Computed values

With r2SCAN meta-GGA, we obtain for an O atom (bonded to 4 Zn; 3.11 Å from the defect) at an O vacancy with one H 2.6 Å away (charge +1; as H on metal; the missing O was bonded to 1 In and 3 Zn; the metals nearest to the vacant site are Zn at 2.4 Å, Zn at 2.6 Å, Zn at 2.7 Å, In at 2.9 Å and Zn at 3.1 Å) in amorphous In-Zn-O with In:Zn = 1:5 (remark: not checked against measurements; a learned potential made the glass; includes a lasting rearrangement of the glass; without the cell's charged background, about 0.2 eV higher per unit of positive charge; with the core hole its sign may differ) an initial-state O 1s core-level binding energy shift relative to the O average in the defect-free film of 0.65 eV and an O 1s BE shift (initial state only, same atom, defective minus pristine) of 0.30 eV.

With r2SCAN on HSE06 geometries, we obtain for the N$_\text{O}$-S$_\text{O}$ complex in alpha-quartz SiO$_{2}$ (charge 0, spin 1/2, about C1 symmetry, nucleus: O with 2 Si at 1.61 to 1.62 Å, 3.12 Å from the atom with the most spin) (remark: in a test radical the isotropic part was over 25% off the all-electron value) an isotropic hyperfine parameter a for ¹⁷O of -3.49 MHz and a ¹⁷O anisotropic HFCC A$_{aniso}$ (A∥ = A$_{iso}$ + 2A_aniso) of -1.28 MHz.

With r2SCAN meta-GGA, we obtain for hydrogen interstitial (H_i) in amorphous In-Mg oxide with In:Mg = 5:1 (structure 4, 145 atoms per cell) (remark: a learned potential made the glass; not checked against measurements; the RPA puts such levels lower in energy) a charge transition level ε(+1/-1) below the CBM using the lowest-energy site of each charge state (-1 state restricted to the hydride) of -1.27 eV and an E$_{CBM}$ − ε(+1/-1), each charge state in its own ground-state site of -0.89 eV.

With HSE06+D3(BJ), we obtain for an O dangling bond (backed by one Al and one H) with Cl in place of the O near the interface of amorphous Al2O3 on monolayer WSe2 (z = 0.8 Å into amorphous Al$_{2}$O$_{3}$, with z = 0 at interface 2) (remark: one site in one model) a net spin magnetic moment in charge state 0 of 0.00 μ_B, a shortest bond length of the Cl atom, to Al, charge state 0 of 2.182 Å and an IAO atomic charge of Cl for the defect in charge state 0 of -0.39 e.

With r2SCAN+rVV10, we obtain for a gain peak (mostly the symmetric C-H stretch of CH3 bonded to Pt) in the infrared difference spectrum (after less before, reacting groups only, field normal to the surface, 20 cm-1 line width) of the step Pt(MeCp)Me3 → C9H15Pt* + H* (Pt(MeCp)Me3 dissociates at a C-H bond of the ring's methyl) on clean Ir(111) (in-plane cell area of 1.0 nm²) (remark: not checked against measurements; the product may have lower forms) an IR intensity gained per cell (single-line equivalent at equal height) of 20 km/mol.

With r2SCAN on r2SCAN+rVV10 geometries, we obtain for a Hf atom (in C4H13HfN2O; bonded to 2 N and O, and to 2 O of the surface) of the adsorbed product of the step O-Hf(NMe2)3* + H2O → O-Hf(NMe2)2(OH)* + HNMe2 (earlier: Hf(NMe2)4 binds at O-H and loses NMe2 as HNMe2) on a-HfO$_{2}$ with OH coverage of 6.7 nm⁻² (surface coverage 0.84 nm⁻²) (remark: one small patch, and a learned potential made the glass; the product may have lower forms) a ground-state QTAIM charge of Hf of 2.48 e, a net Bader charge of the core-ionized hafnium atom, core-hole charge included of 2.56 e and a number of electrons gained by the adsorbate on core-hole formation from Bader analysis, which overestimates the charge transfer of 0.39.

Calculations on a surface F atom (bonded to Si, and to Al of the adsorbate; 0.1 Å above the adsorbate-free surface's top heavy atom) beside reacted AlEt3 (split into C4H10AlF (with F from the slab, on F) and C2H5 (on Si)) on (0001) face of beta-Si$_{3}$N$_{4}$ with surface densities of 6.0 nm⁻² F and 6.0 nm⁻² NH (surface coverage 0.67 nm⁻²) with HSE06 ΔSCF on r2SCAN+rVV10 geometries (remark: its lab check passed, but had no case like this; other products may be lower) yield a F 1s BE (vs. E$_{vac}$ of the adsorbate-free surface, one-point calibration to experiment) of 692.79 eV.

With r2SCAN with half a core hole, we obtain for an O atom (neighbours Ga at 1.85 Å (which has 4 O), Zn at 2.10 Å (4 O), In at 2.22 Å (5 O), In at 2.25 Å (5 O)) in low-density amorphous InGaZnO$_{4}$ (5.24 g/cm³) (undefected host, quenched structure no. 7, broadening width 1 eV, energies corrected to reproduce the experimental peak in ZnO) (remark: such values missed their lab check; a learned potential made the glass) an O K-edge absorption threshold (taken at a cross-section of 0.25 Mb) of 532.16 eV, a centroid energy of the O K-edge absorption spectrum between 528 and 548 eV of 538.76 eV, an energy of the 1st of 4 peaks in the oxygen K-edge X-ray absorption spectrum of 534.1 eV, a position of the 2nd of 4 oxygen K-edge absorption peaks of 536.8 eV, a photon energy at the 3rd of 4 O K-edge absorption maxima of 539.2 eV and a photon energy of the 4th of 4 absorption maxima at the oxygen K edge of 541.4 eV.

With transition-state theory on r2SCAN+rVV10, we obtain for the reaction Si3H8(g) → Si3H7* + H* (dissociative adsorption; Si3H7 goes to the Si rest atom and H to the Si adatom) at an adatom and the nearest rest atom (bare Si and bare Si) on clean Si(111)-2×2 adatom surface (A = 1.54 nm² per surface cell) (remark: this method missed its lab check on barriers; a lower path may exist) a log10(k/s⁻¹) from the adsorbed state at 800 °C of 9.1 and a log10(k/s⁻¹) from the adsorbed state at 1000 °C of 9.5.

With rev-vdW-DF2, we obtain for the reaction C2H4* → 2 CH2* on Rh(100) a d$_{TS}$(C–C) of the breaking bond of 2.04 Å, a TS imaginary mode frequency with a frozen slab (absolute value) of 471 cm⁻¹, a q$_{ads}$(TS), net Bader charge of -0.31 e and a zero-point energy contribution to the forward activation barrier of -0.10 eV.

Calculations on the point defect Os$_\text{Al}$ in alpha-Al$_{2}$O$_{3}$ (R$\bar{3}$c, No. 167) (charge -2, spin 1/2, about C1 symmetry, nucleus: Al with 6 O at 1.74 to 2.05 Å, 3.53 Å from the atom with the most spin) with PBEsol on HSE06 geometries (remark: this charge is never the stable one; the isotropic part lacks core polarization) yield an a$_{iso}$(²⁷Al) of 19.6 MHz and a ²⁷Al anisotropic hyperfine constant b (A∥ = a + 2b) of 0.78 MHz.

Calculations on one Cl atom on a free-standing h-BN sheet one atomic layer thick with a hole made by removing one six-membered ring, its 6 edge atoms each bearing a single H (position: landing site) with HSE06-D3(BJ) on r2SCAN+rVV10 geometries yield a net spin moment of 1 μ_B and a theoretical Γ-point energy gap E$_{g}$ in a supercell with 72 sheet atoms of 1.13 eV.